Simulation summary

With transition-state theory on HSE06-D3(BJ)//r²SCAN+rVV10, we obtain for the reaction O-H* + MoO2Cl2 → O-MoO2Cl* + HCl at a full inhibitor layer of trimethoxy(propyl)silane (bound by Si(nPr)(OMe)3 + H* → SiC5H13O2* + CH4O; 2.8 per nm²) on non-crystalline SiO2 with 4.1 surface OH groups per square nanometer (1.45 nm² supercell, gas pressure 10 Pa) (remark: not checked against measurements; one patch of a glass that a learned potential made; the slab has a lower form; with estimated vibrations) a Arrhenius activation energy of the reaction from the adsorbed state (400 °C) of 1.37 eV, a log10 of the rate constant of the reaction from the adsorbed state in s⁻¹ (400 °C) of 1.1, a log10 of the reverse rate constant in s⁻¹ (400 °C) of 12.4 and a log10 of the reaction probability per collision (400 °C) of -12.9.